{"formula": "Na2AgCl3", "sg": "I4/mmm", "case": "(110) facet, d_slab = 11.1 Å", "xc": "HSE06", "γ_surf [J m⁻²]": 0.14}
{"formula": "Al2AsBi", "sg": "I-42d", "case": "(110) facet, d_slab = 6.4 Å", "xc": "PET-OMAD-S (machine-learned potential)", "γ_surf [J m⁻²]": 0.58}